Simulation summary

Within DFT (PBEsol), LaPtAs (space group P-6m2) is found to have a D(E) averaged from about 0.4 eV below to about 0.4 eV above EF of 0.389 states/eV per atom. Within DFT (PBEsol), a neutral Pt vacancy (VPt) (site 1 of 3) in ZnPt4Ca2Si3 (space group P-4m2, No. 115) (40-atom cell) is found to have a D(E) averaged from about 0.4 eV below to about 0.4 eV above EF of 0.487 states/eV per atom. Within r2SCAN meta-GGA, V3SiC (space group Pnma, No. 62) is found to have a D(E) averaged from about 0.4 eV below to about 0.4 eV above EF of 0.590 states/eV per atom. Within r2SCAN+SOC, P substituting for Ge (site 4 of 6) in Ge3C4 (space group Cm) (1 in 18) is found to have a D(E) averaged from about 0.4 eV below to about 0.4 eV above EF of 0.144 states/eV per atom. A neutral In vacancy (VIn) (site 2 of 2) in In3AuMg12 (space group P4/mmm, No. 123) (32-atom cell) was studied in HSE06 hybrid DFT, where its D(E) averaged from about 0.4 eV below to about 0.4 eV above EF equals 0.368 states/eV per atom. Within DFT-LDA, a substitutional Bi impurity at the Se site (BiSe) in AISe (AgInSe2) (space group R-3m, No. 166) (1 in 26) is found to have a D(E) averaged from about 0.4 eV below to about 0.4 eV above EF of 0.342 states/eV per atom. Within r2SCAN+rVV10, a neutral Ge-on-Sn antisite defect (GeSn) in Sn2AgGeAs4 (space group I-42m, No. 121) (32-atom cell) is found to have a D(E) averaged from about 0.4 eV below to about 0.4 eV above EF of 0.319 states/eV per atom. A substitutional Ga impurity at the Sn site (GaSn) in a sheet of SnZrSe4 (25% Ga) was studied in DFT (PBEsol), where its D(E) averaged from about 0.4 eV below to about 0.4 eV above EF equals 0.313 states/eV per atom. Within SOGGA, HfCu2Rb2Te4 (space group C2/m, No. 12) is found to have a D(E) averaged from about 0.4 eV below to about 0.4 eV above EF of 0.146 states/eV per atom. A neutral S vacancy (VS) (next to 3 Pb) in SnPbS2 (space group P3m1, No. 156) (36-atom cell) was studied in DFT-LDA, where its D(E) averaged from about 0.4 eV below to about 0.4 eV above EF equals 0.154 states/eV per atom. Within AM05, Sb substituting for Ge in Hf2Ge (space group I4/mcm) (1 in 8) is found to have a D(E) averaged from about 0.4 eV below to about 0.4 eV above EF of 0.433 states/eV per atom. AlTi8C4 (space group I4/m, No. 87) was studied in HSE06 hybrid DFT, where its D(E) averaged from about 0.4 eV below to about 0.4 eV above EF equals 0.415 states/eV per atom. Cu4Ag4PO5 (space group C2, No. 5) (far pair) was studied in AM05, where its D(E) averaged from about 0.4 eV below to about 0.4 eV above EF equals 0.298 states/eV per atom. Within DFT (PBEsol), NiHfGe2 (space group P21/m, No. 11) is found to have a D(E) averaged from about 0.4 eV below to about 0.4 eV above EF of 0.336 states/eV per atom. Within DFT-LDA, a substitutional Al impurity at the C site (AlC) (site 1 of 3) in Ge2Si3C3 (space group Pm, No. 6) (1 in 12) is found to have a D(E) averaged from about 0.4 eV below to about 0.4 eV above EF of 0.108 states/eV per atom. A neutral Ru-on-Ti antisite defect (RuTi) in RuTiK2O6 (space group Fm-3m, No. 225) (40-atom cell) was studied in HSE06 hybrid DFT, where its D(E) averaged from about 0.4 eV below to about 0.4 eV above EF equals 0.291 states/eV per atom.